Si, carbon–boron complex (C$_{\mathrm{i}}$–B$_{\mathrm{Si}}$), charge 0, spin 1/2, about C2v symmetry, nucleus: Si with 4 Si at 2.34 to 2.36 Å, 3.37 Å from the atom with the most spin, mean of 4 alike; HSE06; ∫(ρ↑ − ρ↓) dV over the atom's Voronoi cell: 0.026 electrons; s-projected spin magnetization within the atom's PAW sphere: 0.003 electrons; integrated p spin density inside the atomic PAW sphere: 0.008 electrons; integrated d spin density inside the atomic PAW sphere: 0.001 electrons
4H-SiC, nickel-for-silicon substitution, 4H polytype, charge -1, spin 3/2, on the hexagonal site of Si, about C3v symmetry, nucleus: Si with 4 C at 1.85 to 1.90 Å, 3.08 Å from the atom with the most spin, mean of 3 alike; DD-PBE0 on HSE06 geometries; ∫(ρ↑ − ρ↓) dV over the atom's Voronoi cell: 0.016 electrons